Computed values

| Compound | Space group | Method | Remark | min. optical phonon freq. at Γ (imag. as negative) [cm⁻¹] |
|---|---|---|---|---|
| ZrTaN2 | Pmma | HSE | - | 100.7 |
| NiPd₅Si₃ | I-4m2 | PET-OMat-S (machine-learned potential) | - | 77.49 |
| Bi₂O₈PtZn | P2/m | PET-OMat-S (machine-learned potential) | - | 52.40 |
| GaI₄In₂Na | P2/m | PET-OMat-S (machine-learned potential) | - | 24.85 |
| SSe₉TiV₄ | P3m1 | r2SCAN+rVV10 | doubtful | 12.18 |
| AgMgS₄Zn₂ | Ama2 | PET-OMat-S (machine-learned potential) | - | 37.94 |
| K2BrI | P4/mmm | r²SCAN | - | 33.83 |
| Cu₂HgSSnTe₃ | Cm | PET-OMAD-S (machine-learned potential) | - | 28.96 |
| Ge₂Ni₃Pd₃Si₂ | Cm | PET-OMat-S (machine-learned potential) | - | 49.18 |
| MnP₂SrV | I-4m2 | PET-OMat-S (machine-learned potential) | - | 111.7 |
| Br₆SnTl₂ | Fm-3m | GGA-PBEsol | - | -33.94 |
| Co₂Cu₂MoZr₃ | P4mm | GGA-PBEsol | - | 47.70 |
| LaCoAuGa2 | P4/nmm | rVV10 | - | -101.2 |
| NiPdSn₄ | P4/mmm | SOGGA | - | 75.33 |
| Ba₃P₄Tl₂ | C2/c | SevenNet-0 (machine-learned potential) | - | 28.50 |
| Co₃LuPu₄ | I4/mcm | SevenNet-0 (machine-learned potential) | doubtful: it relaxed to a cell whose proportions differ from the given one's by over 8% | -132.9 |
| AlIrLiNb | F-43m | vdW-DF-C09 | - | 196.4 |
| Hf₄N₄Nb | I4/m | MACE-MPA-0 (machine-learned potential) | - | 99.42 |
| Cr₄Ga₃Hf | P4/mmm | GGA-PBEsol | - | 85.53 |
| Al₂BiO₈Sb | Immm | MACE-MPA-0 (machine-learned potential) | - | 82.45 |
| CoGaMn | I4mm | GGA-PBEsol | - | 203.3 |
| Co₄NiPt₂Rh | P4/mmm | GGA-PBEsol | - | 96.10 |
| Cu₂GaS₄V | I-4 | MACE-MPA-0 (machine-learned potential) | - | 67.34 |
| MgHfPtZn | P42/mmc | GGA-PBEsol | - | 44.65 |